Simulation summary

Q: What does PBE give for Ba2Ti2Co2As4O in I4/mmm (-1.2% biaxial strain in the (001) plane)?
A: The DOS near EF (about ±0.4 eV) is 0.643 states/eV per atom, the spin polarization near the Fermi level is 8.05 %, the highest spin moment of any atom is 0.458 μ_B, the E_strain is 2.893 meV per atom and the avg. in-plane stress (+ = tension) is -1.998 GPa.